First-principles data

| compound | space group | system | method | remark | result |
|---|---|---|---|---|---|
| rhombohedral Co3PdSi4 | No. 146 | - | PBE | - | density of states within about 0.2 eV of the Fermi energy 0.424 states/eV per atom |
| monoclinic TiHf2NbC4 | No. 12 | - | PBE | - | density of states within about 0.2 eV of the Fermi energy 0.233 states/eV per atom |
| SnSi3C2Ge2 | Pmm2 | -0.75% uniaxial strain along [010] | PBEsol | - | density of states within about 0.2 eV of the Fermi energy 0.235 states/eV per atom; total energy per atom referenced to zero strain 0.445 meV atom⁻¹; uniaxial normal stress (compression negative) -1.039 GPa |
| trigonal GeV4C4Sn | No. 156 | - | r2SCAN+rVV10 | doubtful | density of states within about 0.2 eV of the Fermi energy 0.387 states/eV per atom |
| monoclinic Ta4Ti2N3 | No. 12 | - | LDA (VWN) | - | density of states within about 0.2 eV of the Fermi energy 0.319 states/eV per atom |
| orthorhombic Ag3Cu3Sn2 | No. 25 | biaxially strained by +1.5% in the (001) plane | PBEsol | - | density of states within about 0.2 eV of the Fermi energy 0.252 states/eV per atom; mean biaxial stress (tension positive) 1.554 GPa |
| orthorhombic Ti3WIrCu5 | No. 38 | at a pressure of 6 GPa | PBEsol | - | density of states within about 0.2 eV of the Fermi energy 0.665 states/eV per atom |
| monoclinic Sn2Ge3Si3 | No. 6 | - | r2SCAN+rVV10 | doubtful | density of states within about 0.2 eV of the Fermi energy 0.038 states/eV per atom |
| hexagonal NbWSi | No. 189 | - | revPBE+SOC | - | density of states within about 0.2 eV of the Fermi energy 0.378 states/eV per atom |
| Cd2SbI | R-3m | on the lattice of Cd2AsI | PBE | - | density of states within about 0.2 eV of the Fermi energy 0.293 states/eV per atom; average v_F 7.749 10⁵ m/s |
| orthorhombic ZrHfSi2 | No. 47 | - | PBEsol | - | density of states within about 0.2 eV of the Fermi energy 0.447 states/eV per atom; average v_F 4.418 10⁵ m/s |
| trigonal CuInO2 (copper indium oxide) | No. 156 | at a pressure of 4 GPa | PBEsol+U | - | density of states within about 0.2 eV of the Fermi energy 0.330 states/eV per atom; average v_F 2.111 10⁵ m/s |
| monoclinic TiPdPt2Si3Ge | No. 6 | - | BLYP | - | density of states within about 0.2 eV of the Fermi energy 0.499 states/eV per atom |
| tetragonal Ge3Sn | No. 115 | biaxially strained by -1% in the (100) plane | LDA | - | density of states within about 0.2 eV of the Fermi energy 0.053 states/eV per atom; total energy per atom referenced to zero strain 1.979 meV atom⁻¹; mean biaxial stress (tension positive) -1.298 GPa |
| trigonal KNaSn7 | No. 156 | - | r2SCAN+SOC | doubtful | density of states within about 0.2 eV of the Fermi energy 0.290 states/eV per atom |
| rhombohedral IrNiSi4 | No. 166 | at a pressure of 2 GPa | rVV10 | - | density of states within about 0.2 eV of the Fermi energy 0.223 states/eV per atom |